At the vdW-DF-C09 level, Na₂H₂OSe (Pm, monoclinic) shows a mean atomic volume of 15.6 Å^3/atom.